First-principles data

[rev-vdW-DF2//r²SCAN+rVV10] clean GaAs(001)-c(4×4)β, strained by −3.0% in its plane, neutral Sb atom on As's site, 1.20 nm² cell (remark: r2SCAN+rVV10 missed its lab check): surface segregation energy relative to the eighth atomic layer (negative when favoured) = -0.87 eV, segregation energy from the eighth atomic layer to the second atomic layer (a fourfold site next to two anions) (negative if favourable) = -0.40 eV, segregation energy from the eighth atomic layer to the second atomic layer (a threefold site next to one anion) (negative if favourable) = -0.54 eV, ΔE_seg from layer 8 to layer 4 (negative values favour segregation) = -0.15 eV, ΔE_seg from layer 8 to layer 6 (negative values favour segregation) = 0.02 eV
[PBEsol ΔSCF on r²SCAN+rVV10 geometries] hydroxylated α-Al2O3(0001), with 15.3 bridging OH per nm², C atom (in a molecule with no bond to the surface; bonded to H, 2 C and Hf; one of 8 alike) of intact adsorbed Hf(MeCp)2Me(OMe), coverage 0.73 per nm² (remark: its lab check passed, but had no case like this): C 1s core-level binding energy (CLBE, from the surface's pre-adsorption vacuum level, aligned to one measured peak) = 289.09 eV
[PBEsol on HSE06 geometries] monoclinic gallium oxide, Zn–Zr defect pair (Zn_{Ga}–Zr_{Ga}), charge +1, spin 1/2, on the Ga site with 4 O at a mean 1.84 Å and the Ga site with 6 O at a mean 2.00 Å, about C1 symmetry, nucleus: Zn with 4 O at 1.90 to 1.98 Å, part of the defect, 1.98 Å from the atom with the most spin: ⁶⁷Zn electric quadrupole coupling e²qQ/h = 18.6 MHz, spin density integrated over the atom's Voronoi cell = 0.013 electrons
[HSE06 on r²SCAN geometries] amorphous Ga-Zn oxide (Ga:Zn = 1:1), O atom (of a hydroxyl; neighbours Ga at 1.95 Å (which has 3 O), Zn at 2.05 Å (4 O); H at 0.970 Å; 0.97 Å from the defect) at interstitial H (charge -1; as a hydroxyl; nearest metals Ga at 2.5 Å, Zn at 2.6 Å, Zn at 2.7 Å, Ga at 2.7 Å and Ga at 3.6 Å) (remark: such values missed their lab check; a learned potential made the glass; metals trap two of the electrons; includes a lasting rearrangement of the glass): C_Q(¹⁷O) = -7.12 MHz, η (EFG) = 0.73